First-principles data

Task: estimate the DD-PBE0 on HSE06 geometries result for K on Al's site in wurtzite AlN in P63mc (charge +1, spin 3/2, about C3v symmetry, nucleus: K with 5 N at 2.33 to 2.92 Å, part of the defect, 2.33 Å from the atom with the most spin) (remark: a state with opposed spins is lower; the ground state is unsure).
Answer: C_Q(³⁹K) -6.61 MHz and Voronoi spin population of the atom 0.133 electrons